formula	space group	case	theory	remark	surface energy σ [J m⁻²]
monoclinic La<sub>2</sub>AgF<sub>8</sub>	C2/m	(010) surface, film thickness 16.9 Å	HISS	doubtful: it includes the strain energy of another functional's geometry	0.39
orthorhombic Ag<sub>3</sub>SiTe<sub>4</sub>	Pmn2<sub>1</sub>	(110) surface, film thickness 11.3 Å	LDA	doubtful: it includes the strain energy of another functional's geometry	0.28
monoclinic Cd<sub>3</sub>ZnSe<sub>3</sub>Te	Cm	(010) surface, film thickness 10.7 Å	r2SCAN+rVV10	doubtful: it includes the strain energy of another functional's geometry	0.38
orthorhombic KAgF<sub>3</sub>	Pnma	(100) surface, film thickness 12.3 Å	HISS	doubtful: it includes the strain energy of another functional's geometry	0.08
monoclinic La<sub>6</sub>GeSe<sub>5</sub>	C2/m	(010) surface, film thickness 6.4 Å	PBEsol	-	0.90
orthorhombic KSnH	Ama2	(100) surface, film thickness 9.3 Å	sX-LDA	doubtful: it includes the strain energy of another functional's geometry	0.48
cubic Rb<sub>2</sub>MgCdF<sub>6</sub>	Fm-3m	(110) surface, film thickness 9.0 Å	PBEsol	-	0.81
Pb6S2SeTe3	C2/m	(010) surface, 19.7 Å film	PBEsol	-	0.42
BaCa3Ge2	Pmc21	(010) surface, 9.0 Å film	TM	doubtful: it includes the strain energy of another functional's geometry	0.76
orthorhombic Cd<sub>2</sub>SSe	Pmmn	(100) surface, film thickness 3.9 Å	SevenNet-l3i5 (machine-learned potential)	-	0.28
tetragonal MgHf<sub>2</sub>Zr	P4mm	(110) surface, film thickness 4.4 Å	HSE06	doubtful: it includes the strain energy of another functional's geometry	1.49
tetragonal SnAs	I4mm	(100) surface, film thickness 5.9 Å	r2SCAN	-	0.59
orthorhombic HfTiTe<sub>4</sub>	Imma	(110) surface, film thickness 11.0 Å	WC	doubtful: it includes the strain energy of another functional's geometry	0.44
orthorhombic MgCd<sub>2</sub>SSe<sub>2</sub>	Cmc2<sub>1</sub>	(100) surface, film thickness 18.9 Å	MACE-MPA-0+D3(BJ) (machine-learned potential)	-	0.43
tetragonal HfTa<sub>4</sub>Nb<sub>5</sub>	P4/mmm	(101) surface, film thickness 9.7 Å	PBEsol	-	2.53
monoclinic LaCoC	P2<sub>1</sub>/c	(010) surface, film thickness 12.5 Å	HSE06	doubtful: it includes the strain energy of another functional's geometry	1.26
tetragonal Nb<sub>3</sub>Ru<sub>4</sub>Cu	I4/mmm	(100) surface, film thickness 11.0 Å	HISS	doubtful: it includes the strain energy of another functional's geometry	2.93
CaAg2Zn2	I4/mmm	(100) surface, 8.3 Å film	LDA	doubtful: it includes the strain energy of another functional's geometry	1.02
orthorhombic Ti<sub>5</sub>VRh<sub>6</sub>	Immm	(001) surface, film thickness 12.1 Å	r2SCAN+D3(BJ)	-	2.82
Ti3Ir2Zn3	P-62m	(10-10) surface, 12.0 Å film	r2SCAN+SOC	doubtful: it includes the strain energy of another functional's geometry	2.34
monoclinic Sr<sub>3</sub>Au<sub>2</sub>Ge<sub>2</sub>	C2/m	(001) surface, film thickness 14.5 Å	r2SCAN	-	0.82
orthorhombic V<sub>3</sub>Ru	Cmcm	(001) surface, film thickness 8.4 Å	WC	doubtful: it includes the strain energy of another functional's geometry	3.20
orthorhombic K<sub>2</sub>S<sub>3</sub>	Cmc2<sub>1</sub>	(100) surface, film thickness 10.8 Å	LDA	doubtful: it includes the strain energy of another functional's geometry	0.38
rhombohedral TaTiSi<sub>2</sub>	R-3m	(11-20) surface, film thickness 7.1 Å	PBEsol	-	2.06